Simulation summary

1. CeSbOSe2 (space group P2_1/m): r2SCAN absolute local spin moment on Ce including SOC 0.81 μ_B, net spin moment μS from a spin-orbit calculation 0.86 μB per formula unit
2. Pd3SbAs (space group C2/m): r2SCAN interband ε2 at 0.5 eV 80, interband ε2 at 0.75 eV 53, interband ε2 at 1 eV 45, interband ε2 at 1.25 eV 39, interband ε2 at 1.5 eV 33, interband ε2 at 2 eV 19
3. Sr2Au4Zn3In (space group P-4m2): r2SCAN mean net atomic charge of Sr from Bader analysis 1.46 e, mean net atomic charge of Au from Bader analysis -1.03 e, mean net atomic charge of Zn from Bader analysis 0.28 e, mean net atomic charge of In from Bader analysis 0.36 e
4. Rh3PtGa2 (space group Pmc2_1): r2SCAN hyperbolic window width 0.00 eV, average interband dielectric loss factor ε″ over the 800–2500 nm band 54
5. C10H10N2NaO4ReS2 (space group P-1): HSE06 calculated smallest direct band-gap energy Eg,dir 3.70 eV, calculated energy gap including spin-orbit interaction 3.58 eV, calculated min. direct gap (incl. SOC) 3.61 eV
6. PtCrTaO6 (space group P4_2nm): HSE06 calculated smallest direct band-gap energy Eg,dir 2.66 eV, calculated energy gap including spin-orbit interaction 2.55 eV
7. HgHF3 (space group P2_1/c): r2SCAN enthalpy of formation -1.60 eV per atom
8. Li2HgAlF8 (space group Cmmm): r2SCAN volume 11.1 Å^3/atom